DFT results

LaCu7O12 (Im-3, No. 204), temperature: 300 / r²SCAN+U / four-phonon contribution to the total scattering rate of heat-carrying phonons at 300 K (BTE, r2SCAN+U): 4.0 %
LaMoO3 (Pnma, No. 62), temperature: 300, grain: 50 / r²SCAN+U / four-phonon contribution to the total scattering rate of heat-carrying phonons at 300 K (BTE, r2SCAN+U): 8.3 % / thermal-conductivity-weighted median phonon mean free path Λ_50 at 300 K (Boltzmann transport, r2SCAN with Hubbard U): 46.4 nm / fraction of bulk lattice thermal conductivity retained at a grain size of 50 nm (300 K, r2SCAN+U): 57.9 %
Gd3CuO6 (P-1), temperature: 300, grain: 50 / r²SCAN+U / four-phonon contribution to the total scattering rate of heat-carrying phonons at 300 K (BTE, r2SCAN+U): 13.4 % / thermal-conductivity-weighted median phonon mean free path Λ_50 at 300 K (Boltzmann transport, r2SCAN with Hubbard U): 19.1 nm / fraction of bulk lattice thermal conductivity retained at a grain size of 50 nm (300 K, r2SCAN+U): 66.2 %
Mg3FeO4 (C2/m, No. 12), temperature: 300 / r²SCAN+U / four-phonon contribution to the total scattering rate of heat-carrying phonons at 300 K (BTE, r2SCAN+U): 7.2 % / thermal-conductivity-weighted median phonon mean free path Λ_50 at 300 K (Boltzmann transport, r2SCAN with Hubbard U): 45.0 nm
La2MgMnO6 (P21/c), temperature: 300, grain: 20 / r²SCAN+U / four-phonon contribution to the total scattering rate of heat-carrying phonons at 300 K (BTE, r2SCAN+U): 9.3 % / thermal-conductivity-weighted median phonon mean free path Λ_50 at 300 K (Boltzmann transport, r2SCAN with Hubbard U): 22.2 nm
Co2Ge3O8 (Pmn21, No. 31), temperature: 300 / r²SCAN+U / four-phonon contribution to the total scattering rate of heat-carrying phonons at 300 K (BTE, r2SCAN+U): 3.5 % / thermal-conductivity-weighted median phonon mean free path Λ_50 at 300 K (Boltzmann transport, r2SCAN with Hubbard U): 54.8 nm
Li2NiO3 (C2/m, No. 12) / r²SCAN+U / four-phonon contribution to the total scattering rate of heat-carrying phonons at 300 K (BTE, r2SCAN+U): 14.3 %
Ti2VO4 (C2/m, No. 12), temperature: 300, grain: 50 / r²SCAN+U / four-phonon contribution to the total scattering rate of heat-carrying phonons at 300 K (BTE, r2SCAN+U): 3.4 % / thermal-conductivity-weighted median phonon mean free path Λ_50 at 300 K (Boltzmann transport, r2SCAN with Hubbard U): 42.1 nm / fraction of bulk lattice thermal conductivity retained at a grain size of 50 nm (300 K, r2SCAN+U): 52.9 %
Hg2W3O8 (P63mc) / r²SCAN+U / four-phonon contribution to the total scattering rate of heat-carrying phonons at 300 K (BTE, r2SCAN+U): 11.8 %
Ba2ZnWO6 (Fm-3m) / r²SCAN+U / four-phonon contribution to the total scattering rate of heat-carrying phonons at 300 K (BTE, r2SCAN+U): 12.0 %
LiVF3 (R3c, No. 161), temperature: 300 / r²SCAN+U / four-phonon contribution to the total scattering rate of heat-carrying phonons at 300 K (BTE, r2SCAN+U): 24.6 % / thermal-conductivity-weighted median phonon mean free path Λ_50 at 300 K (Boltzmann transport, r2SCAN with Hubbard U): 11.4 nm
GeV2O6 (P42/mnm, No. 136), temperature: 300 / r²SCAN+U / four-phonon contribution to the total scattering rate of heat-carrying phonons at 300 K (BTE, r2SCAN+U): 7.0 % / thermal-conductivity-weighted median phonon mean free path Λ_50 at 300 K (Boltzmann transport, r2SCAN with Hubbard U): 30.9 nm
Rb3CuO2 (P21/c, No. 14) / r²SCAN+U / four-phonon contribution to the total scattering rate of heat-carrying phonons at 300 K (BTE, r2SCAN+U): 18.2 %
Cu2NiO3 (Pmmn), temperature: 300, grain: 1 / r²SCAN+U / four-phonon contribution to the total scattering rate of heat-carrying phonons at 300 K (BTE, r2SCAN+U): 6.7 % / thermal-conductivity-weighted median phonon mean free path Λ_50 at 300 K (Boltzmann transport, r2SCAN with Hubbard U): 112.2 nm
Ag2CuFeO4 (P2/m, No. 10), temperature: 300, grain: 1 / r²SCAN+U / four-phonon contribution to the total scattering rate of heat-carrying phonons at 300 K (BTE, r2SCAN+U): 18.0 % / thermal-conductivity-weighted median phonon mean free path Λ_50 at 300 K (Boltzmann transport, r2SCAN with Hubbard U): 47.7 nm
double perovskite Ba2NiMoO6 (Fm-3m), temperature: 300, grain: 50 / r²SCAN+U / four-phonon contribution to the total scattering rate of heat-carrying phonons at 300 K (BTE, r2SCAN+U): 7.2 % / thermal-conductivity-weighted median phonon mean free path Λ_50 at 300 K (Boltzmann transport, r2SCAN with Hubbard U): 31.9 nm / fraction of bulk lattice thermal conductivity retained at a grain size of 50 nm (300 K, r2SCAN+U): 58.2 %
Mg6NiO8 (Fm-3m, No. 225) / r²SCAN+U / four-phonon contribution to the total scattering rate of heat-carrying phonons at 300 K (BTE, r2SCAN+U): 3.5 % / gain in phonon thermal conductivity at 300 K with a single isotope per element (r2SCAN with a Hubbard U): 4.3 %
NiGeTeO6 (P42nm, No. 102), temperature: 300 / r²SCAN+U / four-phonon contribution to the total scattering rate of heat-carrying phonons at 300 K (BTE, r2SCAN+U): 3.8 % / thermal-conductivity-weighted median phonon mean free path Λ_50 at 300 K (Boltzmann transport, r2SCAN with Hubbard U): 93.7 nm
Cr3Ta8O24 (P2/m), temperature: 300 / r²SCAN+U / four-phonon contribution to the total scattering rate of heat-carrying phonons at 300 K (BTE, r2SCAN+U): 7.7 % / thermal-conductivity-weighted median phonon mean free path Λ_50 at 300 K (Boltzmann transport, r2SCAN with Hubbard U): 39.6 nm
Ga2VO4 (P4122, No. 91), temperature: 300 / r²SCAN+U / four-phonon contribution to the total scattering rate of heat-carrying phonons at 300 K (BTE, r2SCAN+U): 2.4 % / thermal-conductivity-weighted median phonon mean free path Λ_50 at 300 K (Boltzmann transport, r2SCAN with Hubbard U): 180.8 nm
Cu2Zn3(AsO4)4 (P1, No. 1) / r²SCAN+U / four-phonon contribution to the total scattering rate of heat-carrying phonons at 300 K (BTE, r2SCAN+U): 19.8 %
Sr4Cu2O7 (P21/c, No. 14) / r²SCAN+U / four-phonon contribution to the total scattering rate of heat-carrying phonons at 300 K (BTE, r2SCAN+U): 7.0 %
MnAl2O4 spinel, temperature: 300 / r²SCAN+U / four-phonon contribution to the total scattering rate of heat-carrying phonons at 300 K (BTE, r2SCAN+U): 3.0 % / thermal-conductivity-weighted median phonon mean free path Λ_50 at 300 K (Boltzmann transport, r2SCAN with Hubbard U): 58.3 nm
Ba2V2Te2O11 (P21/m, No. 11) / r²SCAN+U / four-phonon contribution to the total scattering rate of heat-carrying phonons at 300 K (BTE, r2SCAN+U): 21.0 %